1. Sc2NiAs2 in P63mc, treated as non-magnetic: r²SCAN enthalpy of formation -1.28 eV per atom